When K2NaTa3O9 in No. 164 is calculated with GGA-PBEsol, the volume per atom is 12.5 A^3/atom.
We ran HSEsol on Ta2AuAl in No. 123 and found that its lowest ω_opt(Γ) (< 0 if imaginary) is 93.70 cm^-1.